Computed values

* Ti_5 cluster on the clean distorted cubic TaN(100) surface, lowest-energy 3D or upright configuration: PBEsol (remark: a soft, vacancy-free slab, unlike the real crystal) smallest Ti-Ti separation within the cluster 2.41 Å, minimum distance to surface N atoms 1.95 Å, cluster charge by Bader (QTAIM) partitioning 2.33 e, net Hirshfeld spin moment of the cluster 0.0 Bohr magnetons, E_adh (vs. isolated cluster at its as-adsorbed geometry, positive if bound) 14.02 eV
* Ti_3 on clean GaN(10-10), lowest-energy flat-lying configuration: r²SCAN+rVV10 smallest Ti-Ti separation within the cluster 3.39 Å, minimum distance to surface N atoms 1.95 Å, cluster charge by Bader (QTAIM) partitioning 3.87 e, net Hirshfeld spin moment of the cluster 3.9 Bohr magnetons, E_adh (vs. isolated cluster at its as-adsorbed geometry, positive if bound) 11.79 eV
* Ti4/Cu(100), lowest-energy flat-lying configuration: r²SCAN+rVV10 (remark: its magnetic state differs between methods) smallest Ti-Ti separation within the cluster 2.57 Å, minimum distance to surface Cu atoms 2.54 Å, cluster charge by Bader (QTAIM) partitioning 2.61 e, net Hirshfeld spin moment of the cluster 6.4 Bohr magnetons, E_adh (vs. isolated cluster at its as-adsorbed geometry, positive if bound) 10.70 eV
* 2-atom titanium nucleus on clean WC(0001) (W-terminated), lowest-energy flat-lying configuration: r²SCAN+rVV10 smallest Ti-Ti separation within the cluster 3.11 Å, minimum distance to surface W atoms 2.57 Å, cluster charge by Bader (QTAIM) partitioning 1.41 e, net Hirshfeld spin moment of the cluster 3.1 Bohr magnetons, E_adh (vs. isolated cluster at its as-adsorbed geometry, positive if bound) 8.25 eV
* 3-atom Ti cluster on TiN(111) terminated by a complete NH layer at the positions of the next N layer, lowest-energy motif found, surface reactions not excluded: r²SCAN+rVV10 (remark: it reacts with the surface, and a lower structure may well be missing; an idealized termination) smallest Ti-Ti separation within the cluster 2.83 Å, minimum distance to surface H atoms 1.78 Å, cluster charge by Bader (QTAIM) partitioning 5.24 e, net Hirshfeld spin moment of the cluster 0.0 Bohr magnetons, E_adh (vs. isolated cluster at its as-adsorbed geometry, positive if bound) 15.48 eV
* a 4-atom Ti cluster on graphene, lowest flat-lying form: r²SCAN+rVV10 smallest Ti-Ti separation within the cluster 2.57 Å, minimum distance to surface C atoms 2.28 Å, cluster charge by Bader (QTAIM) partitioning 2.68 e, net Hirshfeld spin moment of the cluster 1.4 Bohr magnetons, E_adh (vs. isolated cluster at its as-adsorbed geometry, positive if bound) 4.71 eV
* Ti4/Ru(0001), lowest-energy flat-lying configuration: r²SCAN+rVV10 smallest Ti-Ti separation within the cluster 3.18 Å, minimum distance to surface Ru atoms 2.25 Å, cluster charge by Bader (QTAIM) partitioning 4.01 e, net Hirshfeld spin moment of the cluster 0.0 Bohr magnetons, E_adh (vs. isolated cluster at its as-adsorbed geometry, positive if bound) 18.95 eV
* cluster of 4 Ti atoms on a MoS2 monolayer, lowest-energy flat-lying configuration: r²SCAN+rVV10 smallest Ti-Ti separation within the cluster 2.73 Å, minimum distance to surface S atoms 2.25 Å, cluster charge by Bader (QTAIM) partitioning 3.71 e, net Hirshfeld spin moment of the cluster 2.9 Bohr magnetons, E_adh (vs. isolated cluster at its as-adsorbed geometry, positive if bound) 8.71 eV
* Ti_3 on clean GaAs(110), lowest-energy motif found, surface reactions not excluded: r²SCAN+rVV10 (remark: an atom lies within the surface; it reacts with the surface, and a lower structure may well be missing) smallest Ti-Ti separation within the cluster 2.65 Å, minimum distance to surface As atoms 2.45 Å, cluster charge by Bader (QTAIM) partitioning 3.73 e, net Hirshfeld spin moment of the cluster 1.8 Bohr magnetons, E_adh (vs. isolated cluster at its as-adsorbed geometry, positive if bound) 10.59 eV
* cluster of 4 Ti atoms on a 1L h-BN sheet, lowest-energy flat-lying configuration: r²SCAN+rVV10 smallest Ti-Ti separation within the cluster 2.39 Å, minimum distance to surface N atoms 2.17 Å, cluster charge by Bader (QTAIM) partitioning 1.75 e, net Hirshfeld spin moment of the cluster 1.8 Bohr magnetons, E_adh (vs. isolated cluster at its as-adsorbed geometry, positive if bound) 3.47 eV
* a 4-atom Ti cluster on bare α-Al2O3(0001), lowest flat-lying form: r²SCAN+rVV10 (remark: the flat form isn't level) smallest Ti-Ti separation within the cluster 2.44 Å, minimum distance to surface O atoms 2.10 Å, cluster charge by Bader (QTAIM) partitioning 2.83 e, net Hirshfeld spin moment of the cluster 1.3 Bohr magnetons, E_adh (vs. isolated cluster at its as-adsorbed geometry, positive if bound) 10.13 eV
* a 5-atom Ti cluster on monolayer WSe2, lowest flat-lying form: r²SCAN+rVV10 smallest Ti-Ti separation within the cluster 2.70 Å, minimum distance to surface Se atoms 2.38 Å, cluster charge by Bader (QTAIM) partitioning 3.65 e, net Hirshfeld spin moment of the cluster 0.0 Bohr magnetons, E_adh (vs. isolated cluster at its as-adsorbed geometry, positive if bound) 6.28 eV